Computed values

HSE06 predicts that a neutral missing Zn atom (v_Zn) (site 1 of 3) in Pt₂Cu₃Zn₃ in #47 (32-atom cell) has a mean density of states in a window of roughly ±0.4 eV centred on EF of 0.218 states/eV per atom.
r2SCAN gives Sc₂Mn₂Fe₃CoC₂ in #69 (remark: doubtful) a mean density of states in a window of roughly ±0.4 eV centred on EF of 0.614 states/eV per atom, a spin polarization near the Fermi level of -33.23 %, a largest on-site spin moment of 2.884 μ_B, an orbital part of the moment on the most strongly magnetic element of 0.009 μ_B and a mixing energy relative to ScMnCo₂C and ScMnFe₂C in the P4/mmm structure of 6.184 meV/atom.
r²SCAN+rVV10 gives hcp Ag a mean density of states in a window of roughly ±0.4 eV centred on EF of 0.267 states/eV per atom.
HSE06 predicts that ScZnIn₂ in #63 has a mean density of states in a window of roughly ±0.4 eV centred on EF of 0.332 states/eV per atom.
PBEsol predicts that a neutral Hf antisite on the Ti site (Hf_Ti) in HfZr₂TiN₄ in #156 (32-atom cell) has a mean density of states in a window of roughly ±0.4 eV centred on EF of 0.278 states/eV per atom.
WC predicts that a substitutional As impurity at the P site (As_P) (site 4 of 4) in Zr₇P₄ in #2 (1 in 16) has a mean density of states in a window of roughly ±0.4 eV centred on EF of 0.696 states/eV per atom.
rSCAN gives Sr₄CrMoO₈ in #65 a mean density of states in a window of roughly ±0.4 eV centred on EF of 0.197 states/eV per atom, a spin polarization near the Fermi level of 47.59 % and a largest on-site spin moment of 2.634 μ_B.
r²SCAN+SOC predicts that Ti6MoCu in I4/mmm has a mean density of states in a window of roughly ±0.4 eV centred on EF of 1.201 states/eV per atom.
HSE03 gives the neutral Rh self-interstitial (Rhᵢ) in Ba₈RhPtAg₂ in #10 (24-atom cell) a mean density of states in a window of roughly ±0.4 eV centred on EF of 0.547 states/eV per atom.
PBEsol gives a neutral Ta interstitial in Sr2TaO4 in I4/mmm (35-atom cell) (remark: doubtful: the average over energy may be far from the value at the Fermi level itself, and can even change the other way) a mean density of states in a window of roughly ±0.4 eV centred on EF of 0.200 states/eV per atom.
BEEF-vdW gives La₂RhNiB₂N₂ in #115 a mean density of states in a window of roughly ±0.4 eV centred on EF of 0.338 states/eV per atom.
r²SCAN+SOC gives Y5P4Sb in R-3m a mean density of states in a window of roughly ±0.4 eV centred on EF of 0.140 states/eV per atom.
WC gives a substitutional Fe impurity at the Co site (Fe_Co) in ScCoSn₄ in #69 (1 in 4) a mean density of states in a window of roughly ±0.4 eV centred on EF of 0.582 states/eV per atom, a spin polarization near the Fermi level of -5.54 %, a net μ_spin per cell of 0.848 μ_B and a largest on-site spin moment of 1.543 μ_B.
HISS predicts that W₅Mo₃ in #123 has a mean density of states in a window of roughly ±0.4 eV centred on EF of 0.338 states/eV per atom.
PBEsol gives MnPd₂In in #225 a mean density of states in a window of roughly ±0.4 eV centred on EF of 0.494 states/eV per atom, a spin polarization near the Fermi level of -26.32 % and a largest on-site spin moment of 3.968 μ_B. When MnPd2In (Fm-3m) is measured, the ordered moment is 4.3 μB (cubic, for Mn, 4.2 K).
LDA predicts that BaPd₃Ga₄ in #123 has a mean density of states in a window of roughly ±0.4 eV centred on EF of 0.454 states/eV per atom, a polycrystalline shear modulus in the Voigt-Reuss-Hill approximation of 19.38 GPa, a modulus of elasticity (Hill average) of 54.42 GPa, an elastic modulus C11 of 144.1 GPa, an elastic modulus C12 of 52.53 GPa and an elastic modulus C13 of 82.23 GPa.
HSEsol predicts that 1T-SiTe₂ (remark: doubtful) has a mean density of states in a window of roughly ±0.4 eV centred on EF of 0.285 states/eV per atom.
rVV10 gives a substitutional P impurity at the S site (P_S) in 2H-NbS₂ (25% P) a mean density of states in a window of roughly ±0.4 eV centred on EF of 0.531 states/eV per atom.
rMS-RPBEl gives BaNiSnGe₂ in #42 a mean density of states in a window of roughly ±0.4 eV centred on EF of 0.408 states/eV per atom.
r2SCAN predicts that a neutral missing Zr atom (v_Zr) in Zr₄Co₇Ge₆ in #229 (34-atom cell) has a mean density of states in a window of roughly ±0.4 eV centred on EF of 0.509 states/eV per atom.
BLYP predicts that a neutral Ge interstitial in La3Pt4Ge2 in C2/m (27-atom cell) has a mean density of states in a window of roughly ±0.4 eV centred on EF of 0.558 states/eV per atom.
r²SCAN+D3(BJ)-ATM gives a substitutional As impurity at the O site (As_O) in IrO₂ in #205 (1 in 16) a mean density of states in a window of roughly ±0.4 eV centred on EF of 0.586 states/eV per atom.
PBEsol predicts that a neutral Ga vacancy in SrGa2Al6 in P4/mmm (36-atom cell) (remark: doubtful) has a mean density of states in a window of roughly ±0.4 eV centred on EF of 0.398 states/eV per atom.
MS-B86bl gives Ti₂Pt₁₂ZnGa in #139 a mean density of states in a window of roughly ±0.4 eV centred on EF of 0.523 states/eV per atom.